DFT results

tetragonal Mg4AuTl (space group #97); hybrid DFT (HSE06) (remark: without LO-TO splitting); top zone-centre optical mode: 250 cm⁻¹
chalcopyrite Ga0.5Al0.5N, -0.75% (001) biaxial strain; DFT (r2SCAN); strain-induced change in total energy: 1.182 meV atom⁻¹; average in-plane stress (tensile positive): -2.178 GPa
Ge, 1 GPa; vdW-DF-cx; near-Fermi-level density of states (DOS, window half-width ≈ 0.2 eV): 0.014 states/eV per atom
rhombohedral TiV3O6 (space group #146); DFT (PBEsol) (remark: doubtful); bulk modulus B: 244 GPa
tetragonal LaAgIn3 (space group #107); DFT (PBEsol); lowest q = 0 optical phonon frequency ν_opt (minus sign if imaginary): 44.24 cm⁻¹; phonon-limited basal-plane resistivity at 300 K: 19.21 μΩ cm; e-ph resistivity at 300 K (I ∥ c): 77.61 μΩ cm; EPC constant λ: 0.258; electronic mean free path at T = 300 K: 13.24 nm
trigonal GeSb4Te7, uniaxial strain ε = +0.8% along [1-100]; HISS; calculated minimum direct band gap: 0.588 eV
monoclinic PbTiO3 (space group #11), -3% (100) biaxial strain; DFT (PBEsol); strain-induced change in total energy: 5.779 meV atom⁻¹; average in-plane stress (tensile positive): -1.962 GPa
tetragonal HgHf2Ti (space group #123); HISS; calculated band gap E_g: 0.00 eV
rhombohedral CuInGe2O6 (space group #146); DFT (r2SCAN); near-Fermi-level density of states (DOS, window half-width ≈ 0.2 eV): 0.638 states/eV per atom
RuNi2AgAl4 (space group P4/mmm); SevenNet-0 (machine-learned potential); shear modulus (VRH average): 33.68 GPa; Hill Young's modulus E_H: 94.25 GPa; elastic modulus C11: 220.0 GPa; elastic modulus C12: 111.4 GPa; elastic modulus C13: 140.5 GPa; elastic modulus C33: 178.0 GPa
trigonal BaIrPdO6 (space group #149), -2.4% (0001) biaxial strain; BLYP; net magnetization: 0.33 μ_B/atom
NbWVC3 (space group Cm); PET-OMAD-S (machine-learned potential) (remark: without LO-TO splitting); top zone-centre optical mode: 693 cm⁻¹
Mo2GaC MAX phase (space group P63/mmc), +1% biaxial strain in the (0001) plane; DFT (PBEsol); lowest q = 0 optical phonon frequency ν_opt (minus sign if imaginary): 81.98 cm⁻¹
C15 LaIr2; vdW-DF-C09; lowest q = 0 optical phonon frequency ν_opt (minus sign if imaginary): 65.83 cm⁻¹
Sn2Cd2Se3Te (space group Pm), on the lattice of Zn2Cd2Se3Te; DFT-LDA; near-Fermi-level density of states (DOS, window half-width ≈ 0.2 eV): 0.086 states/eV per atom
NaBeAs (space group P4/nmm); DFT (PBEsol); bulk modulus B: 48 GPa
monoclinic Mo2H (space group #12); hybrid DFT (HSE06); formation energy from the elements: 0.15 eV/atom
LaZnSi (space group P4/nmm); hybrid DFT (HSE06); elastic modulus C33: 99.23 GPa; elastic modulus C44: 30.88 GPa; Poisson's ratio (Hill): 0.326; longitudinal sound speed in the polycrystalline material: 3.801 km/s; transverse acoustic velocity v_T in polycrystalline form: 1.930 km/s; Θ_D (elastic): 225.6 K
monoclinic ordered In0.5Ga0.5As0.25P0.5Sb0.25 (space group #3), -1% (100) biaxial strain; DFT (r2SCAN); strain-induced change in total energy: 1.627 meV atom⁻¹; average in-plane stress (tensile positive): -1.030 GPa
triclinic Lu3CuO6 (space group #2); r2SCAN+rVV10; volume: 12.1 Å³/atom
PbCd2Se3 (space group Imm2); DFT (r2SCAN); m_e*: 0.40 m_0
tetragonal Ti2Ru3PtAl2 (space group #123); DFT (PBEsol); near-Fermi-level density of states (DOS, window half-width ≈ 0.2 eV): 0.267 states/eV per atom; shear modulus (VRH average): 108.6 GPa; Hill Young's modulus E_H: 280.6 GPa; elastic modulus C11: 375.8 GPa; elastic modulus C12: 159.2 GPa; elastic modulus C13: 135.5 GPa
MgTa2O6 (space group P42/mnm), -0.8% uniaxial strain along [110]; DFT (PBEsol); strain-induced change in total energy: 0.823 meV atom⁻¹; longitudinal stress in uniaxial tension (+) or compression (−): -2.906 GPa
orthorhombic ordered BaPdSi0.5Ge2.5 (space group #38), +3.6% [010]/[100] shear strain; DFT-LDA; calculated band gap E_g: 0.00 eV